{"formula": "pristine Ru(0001)", "case": "reaction HfCl4 → HfCl3* + Cl* at a full inhibitor layer of pyridine (bound by pyridine → pyridine*; 2.5 per nm²), simulation cell cross-section 1.57 nm²", "xc": "r2SCAN+rVV10", "remark": "the inhibitors move aside, over an unknown barrier", "dTS(Hf–Cl), reacting atoms [Å]": 2.91, "dTS(Hf–Ru), reacting atoms [Å]": 3.25, "dTS(Cl–Ru), reacting atoms [Å]": 2.81}